Computed values

| Compound | Symmetry | Method | Static permittivity |
|---|---|---|---|
| MnAg2GeS4 | #82 | r2SCAN, with HSE06's ε∞ | 8.3 |